{"formula": "amorphous Nb₂Si₂O₉/InGaSb₂ insulator-semiconductor interface", "xc": "r2SCAN with hybrid band edges", "remark": "a learned potential made the glass; this method failed its lab check", "conduction band offset (Nb₂Si₂O₉ minus InGaSb₂) [eV]": 1.816}
{"formula": "Fm-3m Ir(110) on I-43d Bi4Ge3O12(110)", "xc": "r2SCAN+rVV10 with HSE06 band edges", "remark": "this method failed a lab check: a barrier's change between two metals on one substrate", "electron Schottky barrier [eV]": 2.12}
{"formula": "A15 W (111)/KHoS₂ (0001) interface", "xc": "r2SCAN+rVV10 with HSE06 band edges", "remark": "this method failed a lab check: a barrier's change between two metals on one substrate; 4f levels left out", "electron Schottky barrier [eV]": 2.87, "hole Schottky barrier [eV]": 0.31}
{"formula": "Zr (0001)/BP (111)B interface", "xc": "r2SCAN+rVV10 with HSE06 band edges", "remark": "this method failed a lab check: a barrier's change between two metals on one substrate", "electron Schottky barrier [eV]": 0.55, "hole Schottky barrier [eV]": 1.40}